PBEsol on HSE06 geometries predicts that the P-vacancy pair (P_Ge–Va_Si) in zinc blende GeSi (an ordered alloy, charge 0, spin 1/2, about Cs symmetry, nucleus: Ge with 4 Si at 2.40 to 2.41 Å, 3.99 Å from the atom with the most spin, mean of 2 alike) has a net unpaired spin inside the atomic Voronoi polyhedron of 0.033 electrons.
HSE06 predicts that an interstitial Mg atom in wurtzite aluminum nitride (space group P6₃mc) (lowest-energy structure on the migration pathway) (remark: a rival form or path lies close; not checked against measurements) has a relaxation volume at charge +2, Fermi level at the top of the valence band of 9.3 Å3 and a relaxation volume in charge state +2 with the Fermi level at the conduction band minimum of 23.3 Å3.
r2SCAN+rVV10 gives wurtzite Al0.75Sc0.25N with Ga on 16.7% of the cation sites ((0001) film at +3% biaxial strain, one quasi-random Al28Sc12Ga8N48 cell) (remark: not checked against measurements) a cell length a of 3.324 Å and a c-axis length of 4.892 Å.
PBE0-D3(BJ)//ωB97X-D3(BJ) predicts that the gas-phase dissociative electron attachment e⁻ + NbF2Cl → NbF2⁻ + Cl (remark: not checked against measurements) has a thermochemical threshold Eth(0 K) of 3.55 eV.